First-principles data

Co(0001) on top of CaMoO<sub>4</sub>(001) was studied in r2SCAN+rVV10, where its vertical distance across the interface equals 1.58 Å.
In(101) on top of corundum-structured Al<sub>2</sub>O<sub>3</sub>(0001) was studied in r2SCAN+rVV10, where its vertical distance across the interface equals 2.44 Å.
Within r2SCAN+rVV10, Pd(001) on LiF(001) (rock salt structure) is found to have a vertical distance across the interface of 2.73 Å.
Fe(110) on LaScO3(100) (orthorhombic perovskite structure) was studied in r2SCAN+rVV10, where its vertical distance across the interface equals 1.60 Å.
Within r2SCAN+rVV10, Bi(0001) on top of ZnO(11−20) is found to have a vertical distance across the interface of 2.39 Å.
Bi(0001) on top of polar orthorhombic hafnia-structured ZrO<sub>2</sub>(100) was studied in r2SCAN+rVV10, where its vertical distance across the interface equals 2.37 Å.
Ni(001) on CaCO3(10−14) (calcite structure) was studied in r2SCAN+rVV10, where its vertical distance across the interface equals 2.05 Å.
Pt(001) on top of AlF<sub>3</sub>(01−12) was studied in r2SCAN+rVV10, where its vertical distance across the interface equals 2.36 Å.